amorphous multicomponent oxide with In, Ga and Zn cations in a mole ratio of 3:2:1, O atom (bonded to 3 In and 1 Ga; 3.09 Å from the defect) (the higher in coupling of 2 such) at interstitial H (charge +1; as a hydroxyl; nearest metals Ga at 2.4 Å, In at 2.6 Å, Ga at 2.7 Å, Ga at 3.1 Å and Ga at 3.2 Å) by LAK on r2SCAN geometries (remark: such values missed their lab check; a learned potential made the glass; includes a lasting rearrangement of the glass) → electric quadrupole coupling constant C_Q of the O-17 nucleus 3.45 MHz
(Mg, Si)-codoped Al0.75Sc0.25N in the rocksalt structure (4.17% and 4.17% of cation sites, respectively), stress-free, Al32Sc12Si2Mg2N48 SQS supercell, one configuration by r2SCAN+rVV10 (remark: not checked against measurements) → a-axis lattice parameter 4.173 angstrom
anatase TiO2(001) with a terminal hydroxyl coverage of 4.7 OH/nm², reaction O-H* + GaMe3 → O-GaMe2* + CH4 (first ligand exchange), in-plane supercell area 1.28 nm² by RPBE//r2SCAN+rVV10 (remark: not checked against measurements) → ΔE_ads before reaction (negative if bound) 0.01 eV, reaction energy after desorption of the gaseous product, relative to the separated reactants -1.08 eV, energy of reaction from isolated reactants to isolated products, at the best site identified -1.34 eV, pre-desorption reaction energy, from separated reactants to adsorbed products -0.93 eV, product desorption energy -0.15 eV
amorphous multicomponent oxide with In, Ga and Zn cations in a mole ratio of 1:3:2, Ga atom (with a share of the trapped electrons; neighbours O at 1.83, 1.86 and 1.94 Å; nearest metal Ga at 2.39 Å; 1.69 Å from the defect) at an O vacancy (charge 0; the missing O was bonded to 2 Ga and 1 Zn; nearest metals Ga at 1.7 Å, Ga at 1.7 Å, Zn at 2.8 Å, Ga at 3.2 Å and Ga at 3.3 Å) by HSE06 on r2SCAN geometries (remark: such values missed their lab check; a learned potential made the glass; the sign means little, as η is near 1) → quadrupole interaction constant C_Q of the ⁷¹Ga nucleus 18.7 MHz, electric-field-gradient (EFG) asymmetry η 0.94
wurtzite zinc monoxide (#186), vacancy–Ag defect pair (V_Zn–Ag_Zn), charge -2, spin 1/2, about Cs symmetry, nucleus: O with 3 Zn at 1.89 Å, 3.33 Å from the atom with the most spin, mean of 2 alike by HSE06 → ¹⁷O Fermi contact term -4.02 MHz, A_dip(¹⁷O) (A∥ = A_iso + 2A_dip) -1.59 MHz, e²qQ/h for ¹⁷O 4.13 MHz, EFG asymmetry (V_xx − V_yy)/V_zz 0.09, Voronoi atomic spin population ρ 0.009 electrons, s-orbital spin population in the atom's PAW sphere 0.001 electrons
amorphous In-Zn-O with In:Zn = 5:1, In atom (bonded to 6 O; 3.77 Å from the defect) (the lower in coupling of 2 such) at an O vacancy holding two H (charge 0; as two H on metals; the missing O was bonded to 2 In and 1 Zn; nearest metals Zn at 2.0 Å, In at 2.2 Å, In at 2.5 Å, Zn at 2.7 Å and In at 3.5 Å) by r²SCAN (remark: such values missed their lab check, which had only other elements; a learned potential made the glass; includes a lasting rearrangement of the glass) → ¹¹⁵In C_Q -241 MHz, electric-field-gradient (EFG) asymmetry η 0.20
acid hydrolysis of the Ti–O bond in the TiO2 cluster model Ti(OH)3-OTi(OH)3 by aqueous H3O⁺, 3 extra explicit H2O, [etchant] = 1 M, hydrolysis pathway by ωB97M-V/C-PCM//B3LYP-D4 (remark: this method missed its lab check; the metal has fewer neighbors than in many solids, so may react far more easily than its film; the metal may hold too few waters; ωB97M-V's barriers on metals are below measured ones; forms with a further bridge, which can be much lower, were left out) → overall free-energy barrier ΔG‡ (25 °C, largest climb from the reactants or any earlier minimum) 48.9 kJ mol⁻¹, log10 of the Eyring rate constant per bond (s⁻¹) at 25 °C and 1 M etchant 4.2
4H-carborundum, Be–Al defect pair (Be_Si–Al_Si), 4H polytype, charge -1, spin 1, on the hexagonal site of Si and the hexagonal site of Si, about C1 symmetry, nucleus: Si with 4 C at 1.86 to 1.90 Å, 1.86 Å from the atom with the most spin by r2SCAN on HSE06 geometries (remark: the ground state is unsure) → Voronoi atomic spin population ρ 0.004 electrons
Ru(0001) (clean surface), B atom (bonded to 3 C, and to 3 Ru of the surface) of intact adsorbed BMe3, surface concentration Γ = 0.99 nm⁻² by r2SCAN ΔSCF on r2SCAN+rVV10 geometries (remark: its lab check passed, but had no case like this) → B 1s BE (vs. E_F, one-point calibration to experiment) 188.68 eV
amorphous Ga-Zn-O with Ga:Zn = 5:1, O atom (bonded to 3 Ga and 1 Zn; to 2 Ga and 1 Zn without the defect; 2.44 Å from the defect) at interstitial H (charge -1; as H on metal; nearest metals Ga at 1.6 Å, Ga at 2.3 Å, Ga at 2.6 Å, Ga at 3.0 Å and Ga at 3.2 Å) by LAK on r2SCAN geometries (remark: such values missed their lab check; a learned potential made the glass; usually not the lowest form at this charge) → electric quadrupole coupling constant C_Q of the O-17 nucleus 3.29 MHz
water-solvated [WO(C2O4)(OH)(H2O)2] complex, distorted octahedral, doublet, ligand bound by 2 carboxyl O; ligand, in any protonation state: oxalate by ωB97M-V/SMD//B3LYP-D4 with no outer waters → ε_HOMO -8.519 eV, lowest unoccupied MO energy (orbital may be spatially diffuse) 0.046 eV, ΔE_solv (continuum model) -215.8 kJ mol⁻¹, dipole moment μ 18.65 D
reaction Al(EtCp)I* → Al(EtCp)* + I* on Al/Co-terminated CoAl(110) by harmonic transition-state theory on rev-vdW-DF2 (remark: this method missed its lab check on barriers; an adsorbate's ring lies on the surface, and has nearly left its metal; an earlier saddle may be higher) → log10 of the forward rate constant in s⁻¹ at 200 °C 7.0, log10 of the forward rate constant in s⁻¹ at 300 °C 7.9, log10 of the forward rate constant in s⁻¹ at 400 °C 8.5
amorphous multicomponent oxide with In, Ga and Zn cations in a mole ratio of 1:2:1, Zn atom (bonded to 4 O at 1.92 to 2.03 Å), pristine, quenched model 8 by r2SCAN with semicore states (remark: such values missed their lab check; a learned potential made the glass; the sign means little, as η is near 1) → nuclear quadrupole coupling constant C_Q of ⁶⁷Zn -18.0 MHz
amorphous La2O3 on amorphous HfO2, O atom (bonded to 4 La at 2.25 to 3.14 Å; 6.3 Å from the defect's centre; 4.9 Å into the amorphous La2O3 from the other interface) at an O vacancy (charge +1; spin moment 1 μB; 3.5 Å into the amorphous La2O3 from the interface) in a stack by r2SCAN ΔSCF on HSE06 geometries (remark: atoms' shifts narrowly missed their lab check; one small model of the interface; the mean of any spin-split line) → O 1s chemical shift from the average binding energy in the bulk-like region of the amorphous La2O3 in the absence of the defect -0.11 eV
AlN(0001) with 75% of the surface Al atoms terminated by OH and 25% by H2O, after adsorption of 4.0 HCl/nm², 1.00 nm² slab cell by r2SCAN+rVV10 (remark: a rebuilt layer, which a real surface needn't reach; the polar slab has an unscreened field; the starting surface has a lower form) → mean Bader charge per added chlorine atom bonded to 1 Al -0.83 e, mean Cl-Al bond length for added Cl bonded to 1 Al 2.170 angstrom
unmodified platinum (111), ordered monolayer of the carboxylic acid C12H24O3 (R-COOH → RCOO* + ½ H2, R = 11-hydroxyundecyl), 5 molecules per square nanometre, with 1 in the computational cell by r2SCAN+rVV10 on rev-vdW-DF2 geometries (remark: not checked against measurements) → per-molecule reaction energy ΔE_r (from the uncoated surface and gaseous reactant, ΔE_r < 0 favorable) -1.34 eV, substrate work function before coating 5.84 eV
electron-impact cracking of Fe(OAc)3 gas to Fe(OAc)2⁺ + OAc + 2e⁻ by PBE0-D3(BJ)//ωB97X-D3(BJ) (remark: not checked against measurements) → thermodynamic threshold (T = 0 K) 10.75 eV
Eu-doped polar orthorhombic Hf0.5Zr0.5O2 (Pca2₁) with Eu on 12.5% of cation sites and charge-compensating vacancies on 3.12% of O sites, zero stress, single Hf14Zr14Eu4O62 SQS, single domain, axis 1 ∥ long axis, axis 3 ∥ P (fluorite reference) by r²SCAN (remark: not checked against measurements) → elastic modulus C11 312 GPa, elastic modulus C22 368 GPa, elastic modulus C33 372 GPa, elastic modulus C23 129 GPa, elastic modulus C13 107 GPa, elastic modulus C12 135 GPa
amorphous In-Zn-O with In:Zn = 2:1, O atom (bonded to 2 In and 2 Zn; 2.73 Å from the defect) at interstitial H (charge +1; as a hydroxyl; nearest metals In at 2.6 Å, In at 2.7 Å, In at 2.8 Å, In at 2.9 Å and In at 3.0 Å) by r²SCAN (remark: not checked against measurements; a learned potential made the glass; without the cell's charged background, about 0.2 eV higher per unit of positive charge; with the core hole its sign may differ) → O 1s binding energy shift without final-state effects, relative to the O average in the defect-free film -0.15 eV, initial-state O 1s core-level shift (CLS) from the same atom's binding energy in the pristine structure -0.02 eV
Janus monolayer of SnS-type Ge2SSe with the GeS half above and the GeSe half below, polar initial guess, then relaxed by GGA-PBEsol (remark: not checked against measurements) → valence band edge referenced to the upper vacuum level -4.425 eV, conduction band edge with respect to the vacuum level above the slab -3.400 eV
Ni(CO)3 adsorbed on Al/Ni-terminated NiAl(110) precovered with 12.8 Al per nm², 0.94 nm² cell by RPBE//rev-vdW-DF2 (remark: the same calculation in rev-vdW-DF2 missed its lab check on clean surfaces; the surface itself rearranges) → formation energy referenced to solid Ni and gas-phase CH4, H2O and H2 6.18 eV, adsorption energy difference from the bare surface (positive if weaker) 0.65 eV
vacant O site with H and F introduced, near the interface of amorphous HfO2 on amorphous SiO2, 1.2 Å from interface 1 on the amorphous HfO2 side by r²SCAN (remark: one site in one model; a nearby site is lower; a lower state of another sort isn't counted; a lower structure may be missing; not checked against measurements) → binding energy of H and F relative to the free atoms (positive = bound), charge +2 in initial and final configurations 8.37 eV, energy to remove the bound H and F as free atoms, with E_F at the VBM of amorphous HfO2 8.37 eV, dissociation energy into a free H atom plus a free F atom, Fermi level at midgap of amorphous HfO2 8.37 eV
amorphous form of InGaZnO4, In atom (neighbours O at 2.10, 2.14, 2.15, 2.19 and 2.28 Å; nearest metal Zn at 2.96 Å; 5.27 Å from the defect) at an O vacancy holding one H (charge 0; as H on metal; the missing O was bonded to 3 In and 1 Zn; nearest metals Zn at 1.8 Å, In at 2.2 Å, In at 2.4 Å, In at 2.6 Å and Zn at 3.0 Å) by r²SCAN (remark: not checked against measurements; a learned potential made the glass; it may ionize in a larger cell; this method's Ga and In couplings were 30 to 70% too small in two measured radicals; the isotropic part lacks core polarization; this form is never the stable one in HSE06) → a_iso(¹¹⁵In) 101 MHz, smallest-magnitude principal value of the ¹¹⁵In hyperfine tensor 100 MHz, A_mid(¹¹⁵In) (hyperfine principal value of intermediate magnitude) 100 MHz, ¹¹⁵In A-tensor principal value (largest by absolute value) 103 MHz
C5H6 on the Al-terminated Ni2Al3(10-11) surface by rev-vdW-DF2 → shortest adsorbate-to-substrate C–Al bond distance 2.09 angstrom, maximum C–C bond distance in the adsorbate 1.56 angstrom